formula & symmetry & case & theory & reflectance (633 nm) [%] & plasmonic quality factor −ε$_1$/ε$_2$ at 633 nm & CIE 1976 lightness (L*) & a* & CIELAB b* & chroma √(a*² + b*²) \\
\hline
Hf$_4$CN$_2$S$_2$ & R$\bar{3}$m, no. 166 & wavelength: 633, thickness: 10 & DFT-r2SCAN & 21 & 0.00 & 55 & -1 & -5 & 5 \\
TiS2 & P-3m1 & wavelength: 633, thickness: 10 & DFT-r2SCAN & 46 & 0.00 & 74 & -8 & 17 & 19 \\
YReB$_2$ & Pnma, no. 62 & wavelength: 633, thickness: 10 & DFT-r2SCAN & 52 & 0.00 & 76 & 2 & 3 & 3 \\
Ta$_3$WBC$_3$ & Cmcm, no. 63 & wavelength: 633, thickness: 10 & r²SCAN+rVV10 & 57 & 0.61 & 72 & 10 & 1 & 10 \\